heavily silicon-doped GaP (F-43m, 1.5×10²¹ dopant atoms/cm³ on 6.25% of the phosphorus sites) (neutral dopants in a periodic supercell, undoped r2SCAN lattice parameters, without SOC) was studied in TASK on r2SCAN geometries (remark: not checked against measurements), where its dopant-induced energy shift of the lowest-lying state split from the valence-band edge equals -0.823 eV, its spectral weight (SW) of the lowest of the levels split from the top of the valence band equals 10 %, its doping-induced shift of the second-lowest sublevel of the split valence band edge equals 0.289 eV and its spectral weight of the second-lowest sublevel of the split valence band edge equals 88 %. heavily germanium-doped AlAs (F-43m, 1.4×10²¹ dopant atoms/cm³ on 6.25% of the arsenic sites) (neutral dopants in a periodic supercell, undoped r2SCAN lattice parameters, without SOC) was studied in TASK on r2SCAN geometries (remark: not checked against measurements), where its dopant-induced energy shift of the lowest-lying state split from the valence-band edge equals -0.484 eV, its spectral weight (SW) of the lowest of the levels split from the top of the valence band equals 19 %, its doping-induced shift of the second-lowest sublevel of the split valence band edge equals 0.323 eV and its spectral weight of the second-lowest sublevel of the split valence band edge equals 80 %. Within LAK on r2SCAN geometries, InP (F-43m) with Sn on 1.56% of the P sites (3.1×10²⁰ cm⁻³) (periodic array of neutral dopants, at the undoped r2SCAN+rVV10 lattice, no spin-orbit coupling) (remark: not checked against measurements; its carriers are neither clearly free nor bound; the valence band edge is ill-defined) is found to have a doping-induced shift of the lowest level of the split valence band edge (majority spin) of -0.158 eV, a spectral weight (SW) of the lowest-energy majority-spin level arising from VBM splitting of 49 %, a doping-induced shift of the second-lowest level of the split valence band edge (majority spin) of 0.235 eV and a majority-spin spectral weight carried by the second-lowest level arising from the splitting of the valence band maximum (VBM) of 49 %. Zn2SnO4 (P4122) with Si on 6.25% of the Sn sites (7.7×10²⁰ cm⁻³) (periodic array of neutral dopants, at the undoped r2SCAN lattice, no spin-orbit coupling) was studied in LAK on r2SCAN geometries (remark: not checked against measurements), where its dopant-induced energy shift of the lowest-lying state split from the valence-band edge equals -0.003 eV, its spectral weight (SW) of the lowest of the levels split from the top of the valence band equals 77 %, its doping-induced shift of the second-lowest sublevel of the split valence band edge equals 0.093 eV and its spectral weight of the second-lowest sublevel of the split valence band edge equals 20 %.